[r2SCAN] Zn5Al2S8 in I-4m2, no. 119: formation enthalpy = -1.1 eV atom⁻¹
[r2SCAN+rVV10] RbBaBr3 in R3c, no. 161: formation enthalpy = -2.2 eV atom⁻¹
[r2SCAN] HgP in R-3m: formation enthalpy = 0.0 eV atom⁻¹
[r2SCAN] ScTe in Fm-3m: formation enthalpy = -1.3 eV atom⁻¹
[r2SCAN+rVV10] LiPbCl3 in R3c, no. 161: formation enthalpy = -1.7 eV atom⁻¹
[r2SCAN] sillenite Bi12ZrO20: formation enthalpy = -1.5 eV atom⁻¹
[r2SCAN+U] BaEr2CoO5 in Immm: formation enthalpy = -3.2 eV atom⁻¹
[r2SCAN] MgPd4Au4 in I4/mmm, no. 139: formation enthalpy = -0.3 eV atom⁻¹
[r2SCAN] Mn13Si3 in P4mm, no. 99: formation enthalpy = -0.2 eV atom⁻¹
[r2SCAN] ZrGeSb in P4/nmm: formation enthalpy = -0.7 eV atom⁻¹
[HSE06] HfV3O9 in Ama2, no. 40: formation enthalpy = -2.7 eV atom⁻¹
[r2SCAN] Ba4Nb3O10 in I4/mmm, no. 139: formation enthalpy = -3.1 eV atom⁻¹
[r2SCAN] Cu2SiS3 in P21/c, no. 14: formation enthalpy = -0.5 eV atom⁻¹
[r2SCAN] Co3GeSe5 in P2/m, no. 10: formation enthalpy = -0.3 eV atom⁻¹
[r2SCAN] Hf2TiN3 in P63mc, no. 186: formation enthalpy = -1.9 eV atom⁻¹
[r2SCAN+U] GeMoO2 in P2/c, no. 13: formation enthalpy = -1.4 eV atom⁻¹